At the r2SCAN level, V5Al4 (No. 139) (+1% biaxial strain in the (110) plane) shows a cell length a of 8.680 Å, a unit-cell parameter c of 3.410 Å, a ρ_calc of 4.689 g cm⁻³, a mean nearest-neighbour distance of 2.599 Å, a minimum first-shell distance around V of 2.571 Å and a maximum first-shell bond length around vanadium of 2.975 Å.
At the r2SCAN+D3(BJ) level, ordered MoReS0.5Se3.5 (No. 8) shows a density of states N(E) averaged over approximately EF ± 0.4 eV of 0.179 states/eV per atom.
At the GLLB-SC level, Fe3AlInSi3 (No. 2) shows a calculated min. direct gap of 0.353 eV.
According to revM11, ScS2 (No. 12) has a calculated band gap of 7.36 eV.